First-principles data

crystal, space group, system, method, remark, separation of the ruthenium–oxygen neighbours most extended by the load at 25% applied tensile strain [Å]
ruthenium oxide (RuO₂), P4₂/mnm, "rutile-type, pulled along [001] with all other stress components at zero", r2SCAN meta-GGA, past the first instability in r2SCAN, 2.275